Crystal  Symmetry  Case  Theory  Remark  Specific surface energy [J m⁻²]
tetragonal Ir2Ni(001) surface  I4/mmm  21.6 Å thick film  vdW-DF-C09  doubtful: it includes the strain energy of another functional's geometry  3.90